Simulation summary

At the r2SCAN meta-GGA level, a (11-20)-oriented film of InNTi₂ (about 9 Å thick (on the ordered crystal's own axes), with Ga for the outermost In) shows a WF of 3.46 eV.

At the HSE06 hybrid DFT level, BiGePt₂ (010) (Pbcm) (7.3 Å film) shows a WF of 4.48 eV.

At the DFT-LDA level, Sn₇Y₃ (100) (Cmmm) (4.4 Å film) shows a WF of 3.85 eV.

At the HSE06 hybrid DFT level, a (010)-oriented film of InPt₅ (about 12 Å thick, with Ni for the outermost Pt) (remark: doubtful) shows a WF of 3.63 eV.

According to DFT (PBEsol), La₃NiPt₃ (100) (Imm2) (10.1 Å film) has a WF of 3.39 eV.

According to DFT (PBEsol), the (010) surface of LaY5As6 (C2/m) (12.3 Å film) has a WF of 3.90 eV.

According to r2SCAN meta-GGA, a (001)-oriented film of InMg₃Pd (about 9 Å thick (on the ordered crystal's own axes), with Al for the outermost In) has a WF of 3.81 eV.

At the r2SCAN meta-GGA level, the (10-10) surface of Ru3PtGa4 (R-3m) (3.7 Å film) shows a WF of 4.63 eV.

At the PBEsol+D3(BJ) level, Al₂AsP (11-20) (P-6m2) (7.3 Å film) shows a WF of 5.54 eV.

According to DFT (PBEsol), Cr₂MoW₃ (101) (P4/mmm) (8.7 Å film) has a WF of 4.25 eV.

According to r2SCAN+D3(BJ)+SOC, Au₃Rh₂Zn₄ (10-10) (P-3m1) (3.7 Å film) has a WF of 4.65 eV.

According to HSE12, a (110) film of Mg4ZnGa (about 12 Å thick, with Al for the outermost Ga) has a WF of 3.89 eV.

According to r2SCAN meta-GGA, L12 Pd₃Sn (311) (Pm-3m) (7.2 Å film) has a WF of 4.55 eV.

At the DFT-LDA level, Te₃Ti₂ (100) (C2/m) (6.0 Å film) shows a WF of 4.69 eV.

At the r2SCAN meta-GGA level, CuGe₂Pd₈ (001) (Immm) (17.2 Å film) shows a WF of 4.90 eV.

At the r2SCAN meta-GGA level, the (001) surface of Ca3InGa (Cmcm) (10.5 Å film) shows a WF of 3.09 eV.